Computed values

* Sc3Pd7 in C2/m, (100) surface, 21.1 Å film: DFT-r2SCAN mean nearest-neighbour distance 2.700 Å, z_max − z_min of the slab's atomic positions 19.49 Å, minimum distance between any two atoms 2.607 Å
* Co2Pt3Ni in P-3m1, (0001) surface, 6.4 Å film: DFT-r2SCAN mean nearest-neighbour distance 2.564 Å, z_max − z_min of the slab's atomic positions 4.171 Å, minimum distance between any two atoms 2.528 Å
* CdAg₂SiSSe₃(010) surface in Cm, no. 8, 12.2 Å film: DFT-HSE06 mean nearest-neighbour distance 2.358 Å, z_max − z_min of the slab's atomic positions 12.17 Å, minimum distance between any two atoms 2.150 Å
* ramsdellite TiO2 in Pnma, (100) surface, 14.1 Å film: DFT-r2SCAN mean nearest-neighbour distance 1.858 Å, z_max − z_min of the slab's atomic positions 13.65 Å, minimum distance between any two atoms 1.828 Å
* Ag₄LaBa₃(110) surface in P4/mmm, no. 123, 5.6 Å film: DFT-r2SCAN mean nearest-neighbour distance 3.148 Å, z_max − z_min of the slab's atomic positions 3.288 Å, minimum distance between any two atoms 2.970 Å
* CoNb₂, (101)-cut slab, about 10 Å thick, with Ni for the outermost Co: DFT-PBEsol mean nearest-neighbour distance 2.489 Å, vertical distance between the top and bottom atoms 7.954 Å, nearest-neighbour separation between a substitutional atom and the host film 2.464 Å
* Co₆VGe₆(101̄1) surface in P6/mmm, no. 191, 11.2 Å film: DFT-PBEsol mean nearest-neighbour distance 2.367 Å, z_max − z_min of the slab's atomic positions 10.09 Å, minimum distance between any two atoms 2.242 Å
* TiHf₃S₅Se₃ in Cm, no. 8, two-dimensional crystal, 1 layer: rVV10 mean nearest-neighbour distance 2.531 Å, vertical distance between the top and bottom atoms 3.102 Å, lattice constant a 7.330 Å, unit-cell parameter b 7.331 Å
* CoIr₂Ru(110) surface in P4/mmm, no. 123, 3.8 Å film: DFT-PBEsol mean nearest-neighbour distance 2.443 Å, z_max − z_min of the slab's atomic positions 1.732 Å, minimum distance between any two atoms 2.431 Å
* ZnRhRuTi, (110)-cut slab, about 9 Å thick, with Co for the outermost Rh: DFT-PBEsol mean nearest-neighbour distance 2.483 Å, vertical distance between the top and bottom atoms 6.580 Å, nearest-neighbour separation between a substitutional atom and the host film 2.374 Å
* Zn₂AuMn(100) surface in I4̄m2, no. 119, 6.0 Å film: DFT-r2SCAN mean nearest-neighbour distance 2.696 Å, z_max − z_min of the slab's atomic positions 4.314 Å, minimum distance between any two atoms 2.633 Å
* CsPdBr3 in C2/m, (010) surface, 16.1 Å film: DFT-HSE06 mean nearest-neighbour distance 2.685 Å, z_max − z_min of the slab's atomic positions 14.39 Å, minimum distance between any two atoms 2.417 Å
* AlNi₂Ta, (110)-cut slab, about 13 Å thick, with Pt for the outermost Ni: DFT-PBEsol mean nearest-neighbour distance 2.533 Å, vertical distance between the top and bottom atoms 10.98 Å, nearest-neighbour separation between a substitutional atom and the host film 2.549 Å
* RhLaP(112̄0) surface in P6₃/mmc, no. 194, 4.1 Å film: DFT-r2SCAN mean nearest-neighbour distance 2.485 Å, z_max − z_min of the slab's atomic positions 2.116 Å, minimum distance between any two atoms 2.264 Å
* Cs2MoOF5, (100) film, about 10 Å thick ({110} on the underlying cubic axes), with Br for the outermost F: DFT-PBEsol mean nearest-neighbour distance 2.245 Å, vertical distance between the top and bottom atoms 10.54 Å, nearest-neighbour separation between a substitutional atom and the host film 2.473 Å
* Pt3CuAl6 in P3m1, (11-20) surface, 6.3 Å film: DFT-r2SCAN mean nearest-neighbour distance 2.496 Å, z_max − z_min of the slab's atomic positions 4.326 Å, minimum distance between any two atoms 2.433 Å
* ordered Cd₀.₅Zn₀.₅O(100) surface in Pna2₁, no. 33, 11.8 Å film: DFT-HSE06 mean nearest-neighbour distance 1.978 Å, z_max − z_min of the slab's atomic positions 9.975 Å, minimum distance between any two atoms 1.845 Å
* Al₂CuNi(110) surface in Fm3̄m, no. 225, 4.1 Å film: DFT-r2SCAN mean nearest-neighbour distance 2.476 Å, z_max − z_min of the slab's atomic positions 2.124 Å, minimum distance between any two atoms 2.461 Å
* Nb4V2Mo3 in P-3m1, (10-10) surface, 3.9 Å film: DFT-r2SCAN mean nearest-neighbour distance 2.457 Å, z_max − z_min of the slab's atomic positions 2.474 Å, minimum distance between any two atoms 2.264 Å
* La2Au2Ga in P4/mbm, (100) surface, 11.8 Å film: DFT-r2SCAN mean nearest-neighbour distance 2.929 Å, z_max − z_min of the slab's atomic positions 10.61 Å, minimum distance between any two atoms 2.738 Å
* Ga₂PtLa(100) surface in Cmcm, no. 63, 8.7 Å film: DFT-r2SCAN mean nearest-neighbour distance 2.645 Å, z_max − z_min of the slab's atomic positions 6.842 Å, minimum distance between any two atoms 2.460 Å
* As₃Se₄ in R3̄m, no. 166, two-dimensional crystal, 2 layers: r²SCAN+D3(BJ) mean nearest-neighbour distance 2.654 Å, vertical distance between the top and bottom atoms 21.39 Å, average interlayer spacing 12.09 Å
* GaSF in R3m, no. 160, two-dimensional crystal, 4 layers: r²SCAN+D3(BJ) mean nearest-neighbour distance 1.923 Å, vertical distance between the top and bottom atoms 18.39 Å, average interlayer spacing 5.233 Å
* GaMgAs(100) surface in C2, no. 5, 11.1 Å film: DFT-HSE06 mean nearest-neighbour distance 2.534 Å, z_max − z_min of the slab's atomic positions 10.14 Å, minimum distance between any two atoms 2.441 Å